DFT results

LaAlSe2 (space group P21), on the lattice of LaGaSe2
functional: PBEsol
remark: without LO-TO splitting
highest-frequency Γ mode without LO–TO splitting: 311 1/cm